Simulation summary

Li4Ta7Nb5O32 in P1
functional: DD-RSH-CAM
calculated band gap: 5.94 eV